{"formula": "CrHfAs2", "sg": "P-3m1, No. 164", "case": "-1% biaxial strain in the (0001) plane", "xc": "LDA", "calculated E_g [eV]": 0.0}
{"formula": "Ta2Pd", "sg": "I4/mcm, No. 140", "xc": "HSE12", "near-Fermi-level density of states (DOS, window half-width ≈ 0.2 eV) [states/eV per atom]": 0.620}
{"formula": "LaRhSn3", "sg": "I4mm", "xc": "rMS-RPBEl", "near-Fermi-level density of states (DOS, window half-width ≈ 0.2 eV) [states/eV per atom]": 0.357}
{"formula": "LaBi2", "sg": "Pnma, No. 62", "xc": "HSE06", "calculated E_g [eV]": 0.0}
{"formula": "PbGe4SeTe4", "sg": "I4/mmm, No. 139", "xc": "PET-MAD-S 1.6 (machine-learned potential)", "atomic volume [Å^3/atom]": 27}
{"formula": "Ni2AuAg3", "sg": "P4/mmm, No. 123", "xc": "PBEsol", "atomic volume [Å^3/atom]": 15}
{"formula": "Nb4Mo", "sg": "I4/m", "case": "+1% biaxial strain in the (001) plane", "xc": "r²SCAN", "remark": "without LO-TO splitting", "ω_max(Γ) [cm^-1]": 218}
{"formula": "ordered Mg0.5Cd0.25Zn0.25Te0.5Se0.5", "sg": "Pmm2, No. 25", "xc": "r²SCAN+D3(BJ)-ATM", "calculated E_g [eV]": 1.8}
{"formula": "MgS", "sg": "P63/mmc, No. 194", "case": "on the lattice of MgSe", "xc": "r²SCAN", "average nearest-neighbor distance [angstrom]": 2.739, "mean bond length between the S site and its 6 nearest neighbours [angstrom]": 2.739}
{"formula": "Fr2BaSrF6", "sg": "Fm-3m", "xc": "HSE06", "remark": "doubtful: it includes the strain energy of another functional's geometry", "energy relative to the composition-weighted average of FrSrF3 and FrBaF3 in their Pm-3m forms [meV/atom]": -0.820}
{"formula": "B3NP2", "sg": "Imm2", "xc": "PBEsol", "lowest optical-branch frequency at the BZ center (negative for an imaginary mode) [cm^-1]": 286.9}
{"formula": "HfRu2In", "sg": "P4/mmm, No. 123", "xc": "PET-OMat-S (machine-learned potential)", "E_f [eV/atom]": -0.4}
{"formula": "VIr", "sg": "Pmma, No. 51", "xc": "PBEsol", "remark": "without LO-TO splitting", "ω_max(Γ) [cm^-1]": 250}
{"formula": "BaZnOSe", "sg": "P63mc", "case": "on the lattice of BaZnOS", "xc": "GW (G₀W₀@HSE06)", "calculated E_g (direct) [eV]": 4.073}
{"formula": "Ca4AsSeSCl", "sg": "I-4m2, No. 119", "case": "+0.5% uniaxial strain along [100]", "xc": "LDA", "E_strained − E_unstrained [meV/atom]": 0.232, "σ (uniaxial, tension positive) [GPa]": 0.616}
{"formula": "TiNbIr6", "sg": "P4/mmm, No. 123", "xc": "PBEsol", "atomic volume [Å^3/atom]": 14}